First-principles data

Compound  Space group  Case  expt.  Method  Remark  Result
Ta2Si (tantalum silicide)  I4/mcm, tetragonal  (101) face, 3.9 Å thick layer  -  DFT-LDA  -  average nearest-neighbor distance 2.556 angstrom; slab thickness between the outermost nuclei 2.359 angstrom; minimum interatomic distance 2.484 angstrom
InAlSb2 (indium aluminum antimonide)  P-4m2, tetragonal  neutral Al-on-In antisite, 32-atom supercell, referenced to the pure elements  -  GGA-PBEsol  doubtful  energy of formation -0.08 eV
Li2SnN2  P-3m1  (10-11) surface, 10.0 Å film  -  HSE06@PBE  -  calculated minimum direct energy gap 1.907 eV
BaGe2 (barium germanide)  Fddd, orthorhombic  -  BaGe2 (orthorhombic BaSi2 type, Pnma): density 5.14 g/cm³  GGA-PBEsol  -  a 6.689 angstrom; b-axis lattice constant 6.689 angstrom; c-axis length 14.65 angstrom; crystallographic density Dx 5.728 g/cm³; average nearest-neighbor distance 2.766 angstrom; average distance from Ge to its 3 nearest neighbors 2.588 angstrom
HfZrTiN3 (hafnium zirconium titanium nitride)  P3m1, trigonal  -  -  GGA-PBE  -  a 3.170 angstrom; c-axis length 7.704 angstrom
Al2SeS  -  isolated sheet  -  DFT-LDA  -  EA 4.26 eV
NaCl (sodium chloride)  -  (001) face, 8.4 Å thick layer  surface energy 0.3 J/m² ((001) face, extrapolated to 0 K, cleavage or contact angle)  r²SCAN  -  surface energy σ 0.20 J m-2
HfSSe  -  neutral missing Hf atom (next to 4 S and 2 Se) in a sheet, cell size N_atoms = 27  -  GGA-PBE  doubtful  ionisation energy 6.34 eV
Li4C2PN3  Amm2  -  -  DFT-LDA  doubtful: it includes the strain energy of another functional's geometry  formation enthalpy -0.53 eV/atom
InGaNAs  P3m1, trigonal  (11-20) face, 7.4 Å thick layer  -  RPBE  -  EA 4.28 eV
GaAl3InSb5  Cm  -  -  PBE+D4  -  volume 30.2 Å^3/atom
3C-SiC  F-43m  (110) surface, 9.2 Å film, hydrogen-capped  -  r²SCAN  -  EA 2.86 eV
B2NP  R3m  (11-20) surface, 8.7 Å film  -  LAK  doubtful: it includes the strain energy of another functional's geometry  surface energy σ 0.38 J m-2
Si3C  P-4m2, tetragonal  -  -  r²SCAN  -  electronic density of states near the Fermi level (within about 0.4 eV) 0.085 states/eV per atom
HfPd2  I4/mmm  neutral Hf vacancy, under +2.4% of biaxial strain in the (001) plane, 27-atom cell, Pd-rich  -  revPBE  doubtful: it includes the strain energy of another functional's geometry  energy of formation 1.93 eV
NaCrSe2 (sodium chromium selenide)  R-3m, rhombohedral  (11-20) face, 7.6 Å thick layer  -  HSEsol  -  EA 4.11 eV